Simulation summary

When Y3IrAl3GeSi [P-6] is calculated with r²SCAN, the atomic volume is 20 Å^3/atom.
We ran r2SCAN+rVV10 on ThTe2At2 [C2/m] and found that its atomic volume is 42 Å^3/atom.
When Sr3Ir8B6 [Fmmm] is calculated with r²SCAN, the atomic volume is 14 Å^3/atom.
When Na4DyEr3Se8 [R-3m] is calculated with r2SCAN+rVV10, the atomic volume is 25 Å^3/atom.
When Rh2Pd [P-3m1] is calculated with r²SCAN, the atomic volume is 14 Å^3/atom.
We ran r2SCAN+rVV10 on Zr2PTe2 [R-3m] and found that its atomic volume is 25 Å^3/atom.
When C12H12Br2CuN2O3 [P-1] is calculated with r2SCAN+rVV10, the atomic volume is 10 Å^3/atom.
When HfZrRu2 [P4/mmm] is calculated with r²SCAN, the atomic volume is 17 Å^3/atom.